Calculated properties

r²SCAN run on Sn3ZnAu4Ba2 [P-4m2] finished: calculated band gap = 0.00 eV
r²SCAN run on Pd8BiSb2 [P-1], 121Sb Mössbauer spectrum finished: isomer shift against InSb (Sb) = 1.83 mm/s, quadrupole coupling (Sb) = 3.93 mm/s, field gradient Vzz (Sb) = -8.96 ×10²¹ V/m², field gradient's asymmetry (Sb) = 0.65